DFT results

Formula & Symmetry & Functional & Electron effective mass [electron masses] & measured \\
\hline
titanium dioxide & Fd-3m & GLLB-SC & 1.16 & TiO2 (anatase, I41/amd): electron mass 1 m_e (single crystal) \\
BaCaTi2O6 & P4/mmm & DFT-PBEsol & 0.55 & - \\